Calculated properties

## Pt2Ni2SiGe3 in Pm, -2% biaxial strain in the (001) plane
PBEsol results
density of states N(E) averaged over approximately EF ± 0.2 eV: 0.368 states/eV per atom
E(ε) − E(0): 9.009 meV per atom
average in-plane normal stress (+ tensile, − compressive): -5.028 GPa

## Ge2C in I-4m2
r2SCAN results
remark: doubtful
density of states N(E) averaged over approximately EF ± 0.2 eV: 0.020 states/eV per atom

## rhombohedral In4PAsSb2 in R3m, (0001)-plane biaxial strain: +2%
PBE results
remark: doubtful
density of states N(E) averaged over approximately EF ± 0.2 eV: 0.055 states/eV per atom

## trigonal VReS3Te in P3m1
r2SCAN results
density of states N(E) averaged over approximately EF ± 0.2 eV: 0.703 states/eV per atom

## orthorhombic hafnium titanium nitride (HfTiN2) in Pmmn, (001)-plane biaxial strain: -1.5%
PBE results
density of states N(E) averaged over approximately EF ± 0.2 eV: 0.360 states/eV per atom
E(ε) − E(0): 8.764 meV per atom
average in-plane normal stress (+ tensile, − compressive): -8.833 GPa

## hexagonal manganese telluride in P63/mmc, under uniaxial strain of -2% in the [11-20] direction
PBEsol results
remark: not the ground state; doubtful
density of states N(E) averaged over approximately EF ± 0.2 eV: 1.016 states/eV per atom
avg. Fermi velocity vF: 3.323 10⁵ m/s
spin polarization near the Fermi level: -34.88 %

## orthorhombic strontium yttrium cobalt oxide (SrY2CoO5) in Immm, (001)-plane biaxial strain: -1.2%
PBEsol results
density of states N(E) averaged over approximately EF ± 0.2 eV: 0.172 states/eV per atom
spin polarization near the Fermi level: -48.88 %
E(ε) − E(0): 3.604 meV per atom
average in-plane normal stress (+ tensile, − compressive): -3.846 GPa

## cubic rubidium mercury chromium fluoride (Rb2HgCrF6) in Fm-3m
r2SCAN results
density of states N(E) averaged over approximately EF ± 0.2 eV: 0.900 states/eV per atom
spin polarization near the Fermi level: 60.23 %
highest spin magnetic moment among all atomic sites: 2.452 Bohr magnetons

## orthorhombic molybdenum zirconium nitride (MoZrN2) in Pnnm
WC results
density of states N(E) averaged over approximately EF ± 0.2 eV: 0.461 states/eV per atom

## hexagonal Pd2SeTe in P-6m2
LAK results
density of states N(E) averaged over approximately EF ± 0.2 eV: 0.524 states/eV per atom

## tetragonal barium aluminum lead oxide (BaAl2PbO6) in P4/mmm, pressurized to 1.5 GPa
PBEsol results
density of states N(E) averaged over approximately EF ± 0.2 eV: 0.518 states/eV per atom

## tetragonal Co-Ni-Al compound CoNi4Al5 in P4/mmm, under uniaxial strain of +1% in the [100] direction
r2SCAN results
density of states N(E) averaged over approximately EF ± 0.2 eV: 0.449 states/eV per atom